Calculated properties

LiSb3O4I2 (Amm2) by PBEsol -> electron effective mass 0.33 m_e
WRuIr₂ (Amm2) by HSE06 -> formation energy -0.41 eV/atom
KNaTeCl₆ (P312) by PBEsol -> shear modulus (Hill average) 4.31 GPa, Young's modulus (Hill average) 11.43 GPa, elastic constant C11 20.43 GPa, elastic constant C12 11.75 GPa, elastic constant C13 7.84 GPa, elastic constant C33 11.03 GPa
Hf₂Ti₂C (P3̄m1), on the lattice of Hf2Ti2O by r2SCAN -> lowest optical phonon at the zone centre (negative if imaginary) 83.49 cm⁻¹